BeZnSe2 (space group R3m, rhombohedral), +3% strain along the [0001] axis, no transverse cell relaxation
functional: hybrid DFT (HSE06)
computed band gap Eg: 3.1 eV

V2Rh (space group Fd-3m, cubic)
functional: DFT (r2SCAN)
minimum optical phonon frequency ω_min at the Γ point (imaginary modes negative): 128.1 cm^-1

Cu2CdSnSe2Te2 (space group Fmm2, orthorhombic)
functional: PET-OMat-S (machine-learned potential)
shear modulus (VRH average): 18.53 GPa
aggregate Young's modulus Y (VRH): 49.20 GPa
Poisson's ratio (Hill): 0.328
longitudinal wave velocity of the polycrystalline aggregate: 3.563 km/s
shear sound speed (polycrystalline): 1.804 km/s
Debye temperature from elastic constants: 198.0 K

Ta5TiN6 (space group Imm2, orthorhombic)
functional: DFT (r2SCAN)
calculated density: 12.77 g/cm^3
mean nearest-neighbour distance: 2.059 Å
unit-cell parameter a: 5.813 Å
length of lattice vector b: 8.962 Å
lattice parameter c: 5.176 Å
average of the 3 shortest interatomic distances from the Ti site: 1.999 Å

ScGaN2 (space group P4/nmm)
functional: DFT-PBEsol
remark: without LO-TO splitting
top zone-centre optical mode: 715 cm^-1

Hf3PtCu2 (space group P4/mmm, tetragonal)
functional: r²SCAN+SOC
E_f: -0.4 eV atom⁻¹

Rb3TeH (space group Pm-3m, cubic)
functional: DFT (LDA)
E_f: -0.9 eV atom⁻¹

GaB2NAs2 (space group P3m1, trigonal), P = 1.5 GPa
functional: DFT-PBEsol
remark: without LO-TO splitting
top zone-centre optical mode: 917 cm^-1